With DFT-PBE, we obtain for δ-Al3Ni2 a formation energy from the elements of -0.60 eV per atom. In the lab, Al3Ni2 (P-3m1) shows a formation enthalpy of -67.5 kcal/mol (298 K).

With DFT-PBEsol, we obtain for BeZnSe2 in R3m (+1.5% biaxial strain in the (0001) plane) a min. optical phonon freq. at Γ (imag. as negative) of 73.60 1/cm, an average lattice thermal conductivity at room temperature of 20.76 W/mK, a phonon thermal conductivity perpendicular to the c-axis at room temperature of 22.27 W/mK and a mean phonon thermal conductivity κ_ph at room temperature, excluding phonon-isotope scattering of 22.69 W/mK.

Calculations on ZnSe in P6_3/mmc with DFT-PBEsol yield a crystallographic density D_x of 6.466 g cm⁻³, an average nearest-neighbor distance of 2.647 angstrom, a lattice constant a of 3.754 angstrom, a cell parameter along the c axis of 6.075 angstrom and a shortest Zn–X distance (X any atom) of 2.647 angstrom. Measurements on ZnSe (F-43m) find a density of 5.27 g/cm³ (300 K).

Calculations on alpha-Ta2C ([0001] axis strained by +3%, remaining dimensions unchanged) with DFT-r2SCAN yield a ρ_ab (phonon-limited, 300 K) of 17.94 μΩ cm, a ρ_c (phonon-limited, 300 K) of 15.24 μΩ cm, an electron-phonon coupling strength λ of 0.213 and an electronic MFP λ_e (T = 300 K) of 15.40 nm. Experimentally, unstrained Ta2C (P-3m1) has a resistivity of 49 μΩ cm (293 K).